We ran Boltzmann equation in r2SCAN on tetragonal intermetallic ZrTiRu4Sn2 in P4/mmm (temperature: 300) (remark: without scattering by electrons) and found that its mean lattice thermal conductivity in r2SCAN at 300 K is 17.7 W/(m K), its lattice thermal conductivity in its worst direction at 300 K by the Boltzmann equation in r2SCAN is 17.23 W/(m K) and its ratio of the best direction's lattice thermal conductivity to the worst's at 300 K by the Boltzmann equation in r2SCAN is 1.04.
We ran Boltzmann equation in r2SCAN on tetragonal rubidium thallium gallium telluride Rb2TlGaTe4 in I-42m (temperature: 300) and found that its mean lattice thermal conductivity in r2SCAN at 300 K is 0.79 W/(m K), its lattice thermal conductivity in its worst direction at 300 K by the Boltzmann equation in r2SCAN is 0.52 W/(m K), its ratio of the best direction's lattice thermal conductivity to the worst's at 300 K by the Boltzmann equation in r2SCAN is 2.50, its mean width of the phonons, as a share of their frequency, at 300 K by the Boltzmann equation in r2SCAN is 3.04 % and its share of the lattice thermal conductivity that is tunnelling between modes at 300 K by the Boltzmann equation in r2SCAN is 8.73 %.